aqueous conversion of [Mn(NH3)6]³⁺ (octahedral, quintet) to [Mn(NH3)6]³⁺ (octahedral, triplet) by ωB97M-V/SMD//B3LYP-D4 with no outer waters (remark: not checked against measurements) → standard Gibbs energy change at 25 °C 21.6 kJ/mol
NiSi(111) slab with one I atom substituted at the Si site 0.3 Å below its Ni/Si-terminated surface, axes b < a < c, I relaxes off the site by r2SCAN+rVV10 on rescaled rev-vdW-DF2 geometries (remark: the same calculation in rev-vdW-DF2 missed its lab check on pure metals) → substitution energy (I taken from gaseous HI minus ½ H2, Si returned to solid Si) -0.61 eV, segregation energy (from the like site 4.9 Å deep, negative if this site is favored) -4.38 eV
cyclo[C(O)CH$_{2}$CHCHCHCHCH$_{2}$CH]* + O* → cyclo[C(O)CH$_{2}$CHCHCHCHCHCH]* + OH* on Cu(111) by optB88-vdW//rev-vdW-DF2 (remark: the same calculation in rev-vdW-DF2 missed its lab check) → activation barrier from the separately adsorbed reactants 0.42 eV
CCC* on mixed Ru/Si-terminated RuSi(110) (CsCl structure) by optB88-vdW//rev-vdW-DF2 (remark: the same calculation in rev-vdW-DF2 missed its lab check) → formation energy (against CH4(g) and H2(g)) 6.30 eV
Ga$_{2}$O$_{3}$ in the amorphous state, Ga atom (neighbours O at 1.87, 1.91, 1.91 and 2.00 Å; H at 1.74 Å; nearest metal Ga at 2.86 Å; 1.74 Å from the defect) at an O vacancy holding one H (charge +1; as H on metal; the missing O was bonded to 3 Ga; nearest metals Ga at 1.8 Å, Ga at 1.9 Å, Ga at 2.4 Å, Ga at 3.3 Å and Ga at 3.6 Å) by r2SCAN (remark: not checked against measurements; a learned potential made the glass; without the cell's charged background, about 0.2 eV higher per unit of positive charge; with the core hole its sign may differ) → initial-state Ga 1s binding-energy shift (relative to its element's mean in the defect-free film) 0.53 eV, initial-state Ga 1s binding-energy shift (relative to the same atom without the defect) 0.67 eV
MgCl$_{2}$(10$\bar{1}$4), ligand transfer Cl* + H(Me2amd) → Me2amd* + HCl (Me2amd = N,N'-dimethylacetamidinate), which hands Me2amd to a top Mg atom (originally bonded to 5 Cl), 1.56 nm² cell by r2SCAN+rVV10 (remark: this method missed its lab check on barriers; a lower path may exist; the product has a lower form; the saddle may be that of another motion) → overall barrier (largest rise from any state to a later one, desorption included) 2.45 eV
amorphous Al$_{2}$O$_{3}$ bearing 7.2 OH groups per square nanometer, C atom (bonded to 3 H and C; C-C 1.48 Å) of intact adsorbed acetone, coverage 0.90 per nm² by HSE06 ΔSCF on r2SCAN+rVV10 geometries (remark: not checked against measurements; one small patch, and a learned potential made the glass; the surface is metastable, as it has a lower form) → core-level C 1s binding-energy shift (relative to C bonded to 3 H and C in gaseous acetone) -0.36 eV
amorphous InZnO_x (In/Zn = 5/1), O atom (bonded to 3 In and 1 Zn; 3.64 Å from the defect) at an O vacancy (charge +2; the missing O was bonded to 4 In; nearest metals In at 2.1 Å, In at 2.2 Å, In at 2.3 Å, In at 2.3 Å and In at 3.4 Å) by HSE06 on r2SCAN geometries (remark: such values missed their lab check; a learned potential made the glass; includes a lasting rearrangement of the glass) → quadrupole coupling C_Q of ¹⁷O -2.43 MHz